First-principles data

* InGaZnO4 (amorphous, quench rate = 3 K/ps), O atom (bonded to 2 In, 1 Ga and 1 Zn; 2.44 Å from the defect) at interstitial H (charge -1; as H on metal; nearest metals Zn at 1.6 Å, Zn at 1.7 Å, Ga at 2.7 Å, In at 2.9 Å and In at 3.3 Å): LAK on r2SCAN geometries (remark: such values missed their lab check; a learned potential made the glass; usually not the lowest form at this charge; the sign means little, as η is near 1) ¹⁷O quadrupole coupling constant (C_Q) -2.50 MHz
* a-InGaZnO (In:Ga:Zn = 2:1:2), O atom (bonded to 1 In and 3 Zn at 1.96 to 2.13 Å), undefected host, quenched structure no. 2: LAK on r2SCAN geometries (remark: such values missed their lab check; a learned potential made the glass) ¹⁷O quadrupole coupling constant (C_Q) 1.38 MHz
* a-In-Ga-O (cation ratio In:Ga = 1:2), O atom (bonded to 4 In at 2.11 to 2.29 Å), undefected host, quenched structure no. 2: r2SCAN with semicore states (remark: such values missed their lab check; a learned potential made the glass) ¹⁷O quadrupole coupling constant (C_Q) 2.47 MHz
* a-In-Ga-O (cation ratio In:Ga = 1:1), O atom (bonded to 3 Ga; 2.72 Å from the defect) at an O vacancy holding two H (charge 0; as two H on metals; the missing O was bonded to 1 In and 2 Ga; nearest metals Ga at 1.9 Å, Ga at 2.0 Å, In at 2.2 Å, In at 3.2 Å and Ga at 3.2 Å): HSE06 on r2SCAN geometries (remark: such values missed their lab check; a learned potential made the glass) ¹⁷O quadrupole coupling constant (C_Q) 4.53 MHz
* a-InGaZnO (In:Ga:Zn = 2:1:1), O atom (bonded to 3 In; 3.05 Å from the defect) at interstitial H (charge +1; as a hydroxyl; nearest metals Ga at 2.5 Å, In at 2.6 Å, In at 2.6 Å, Zn at 2.8 Å and In at 2.9 Å): LAK on r2SCAN geometries (remark: such values missed their lab check; a learned potential made the glass; the sign means little, as η is near 1) ¹⁷O quadrupole coupling constant (C_Q) -3.41 MHz
* a-InGaZnO (In:Ga:Zn = 4:2:3), O atom (bonded to 3 In and 1 Zn; 2.67 Å from the defect) at an O vacancy holding one H (charge -1; as H on metal; the missing O was bonded to 1 In, 1 Ga and 2 Zn; nearest metals In at 1.4 Å, In at 2.1 Å, In at 2.1 Å, Zn at 3.0 Å and Ga at 3.4 Å): LAK on r2SCAN geometries (remark: such values missed their lab check; a learned potential made the glass; metals trap two of the electrons, and in HSE06 such forms are almost never as stable as charge +1) ¹⁷O quadrupole coupling constant (C_Q) 2.92 MHz
* a-InGaZnO (In:Ga:Zn = 3:1:1), O atom (bonded to 3 In and 1 Zn at 2.11 to 2.23 Å), undefected host, quenched structure no. 4: DFT (r2SCAN) (remark: such values missed their lab check; a learned potential made the glass) ¹⁷O quadrupole coupling constant (C_Q) 2.40 MHz, asymmetry parameter of the nuclear quadrupole interaction 0.62
* a-InGaZnO (In:Ga:Zn = 3:1:2), O atom (bonded to 2 In and 1 Zn; to 3 In without the defect; 3.90 Å from the defect) at an O vacancy (charge +2; the missing O was bonded to 2 In and 1 Zn; nearest metals Zn at 2.0 Å, In at 2.3 Å, In at 2.6 Å, Ga at 3.2 Å and Zn at 3.3 Å): HSE06 on r2SCAN geometries (remark: such values missed their lab check; a learned potential made the glass; the sign means little, as η is near 1) ¹⁷O quadrupole coupling constant (C_Q) -4.37 MHz
* a-Ga-Zn-O (cation ratio Ga:Zn = 5:1), O atom (bonded to 2 Ga and 1 Zn at 1.81 to 2.02 Å), undefected host, quenched structure no. 2: HSE06 on r2SCAN geometries (remark: such values missed their lab check; a learned potential made the glass) ¹⁷O quadrupole coupling constant (C_Q) 6.34 MHz
* amorphous In-Ga oxide (In:Ga = 2:1), O atom (neighbours Ga at 1.91 Å (which has 5 O), In at 2.23 Å (6 O), In at 2.47 Å (6 O), In at 2.50 Å (6 O), In at 2.52 Å (5 O); 2.79 Å from the defect) at interstitial H (charge -1; as H on metal; nearest metals In at 1.8 Å, In at 2.2 Å, Ga at 2.3 Å, In at 2.6 Å and Ga at 3.5 Å): HSE06 on r2SCAN geometries (remark: such values missed their lab check; a learned potential made the glass; usually not the lowest form at this charge) ¹⁷O quadrupole coupling constant (C_Q) -3.29 MHz, asymmetry parameter of the nuclear quadrupole interaction 0.87
* amorphous Ga-Zn oxide (Ga:Zn = 1:5), O atom (bonded to 1 Ga and 2 Zn; 3.03 Å from the defect) at an O vacancy (charge 0; the missing O was bonded to 4 Zn; nearest metals Zn at 1.6 Å, Zn at 1.7 Å, Zn at 1.7 Å, Zn at 1.9 Å and Zn at 3.7 Å): DFT (r2SCAN) (remark: such values missed their lab check; a learned potential made the glass) ¹⁷O quadrupole coupling constant (C_Q) 3.44 MHz, asymmetry parameter of the nuclear quadrupole interaction 0.88
* amorphous In-Ga-Zn oxide (In:Ga:Zn = 1:3:2), O atom (bonded to 1 In, 1 Ga and 1 Zn; 1.83 Å from the defect) at interstitial H (charge -1; as a hydroxyl; nearest metals Ga at 2.5 Å, Zn at 2.5 Å, Ga at 2.6 Å, In at 3.0 Å and Zn at 3.4 Å): DFT (r2SCAN) (remark: such values missed their lab check; a learned potential made the glass; metals trap two of the electrons, and in HSE06 such forms are almost never as stable as charge +1) ¹⁷O quadrupole coupling constant (C_Q) 3.78 MHz, asymmetry parameter of the nuclear quadrupole interaction 0.21
* amorphous In-Ga oxide (In:Ga = 3:1), O atom (bonded to 3 In; 3.83 Å from the defect) at interstitial H (charge -1; as H on metal; nearest metals In at 1.8 Å, In at 2.0 Å, Ga at 2.4 Å, In at 2.9 Å and In at 3.5 Å): DFT (r2SCAN) (remark: such values missed their lab check; a learned potential made the glass; usually not the lowest form at this charge; includes a lasting rearrangement of the glass) ¹⁷O quadrupole coupling constant (C_Q) 6.23 MHz, asymmetry parameter of the nuclear quadrupole interaction 0.41
* a-InGaZnO (In:Ga:Zn = 1:3:6), O atom (bonded to 1 In and 3 Zn at 1.91 to 2.22 Å), undefected host, quenched structure no. 1: HSE06 on r2SCAN geometries (remark: such values missed their lab check; a learned potential made the glass) ¹⁷O quadrupole coupling constant (C_Q) -3.66 MHz
* a-Ga-Zn-O (cation ratio Ga:Zn = 1:1), O atom (bonded to 1 Ga and 2 Zn at 1.81 to 1.93 Å), undefected host, quenched structure no. 1: r2SCAN with semicore states (remark: such values missed their lab check; a learned potential made the glass) ¹⁷O quadrupole coupling constant (C_Q) 4.80 MHz
* a-In-Zn-O (cation ratio In:Zn = 1:2), O atom (bonded to 3 In and 1 Zn; 2.37 Å from the defect) at an O vacancy holding two H (charge 0; as two H on metals; the missing O was bonded to 4 In; nearest metals In at 2.3 Å, In at 2.6 Å, In at 2.6 Å, In at 2.8 Å and Zn at 3.0 Å): LAK on r2SCAN geometries (remark: such values missed their lab check; a learned potential made the glass) ¹⁷O quadrupole coupling constant (C_Q) 2.60 MHz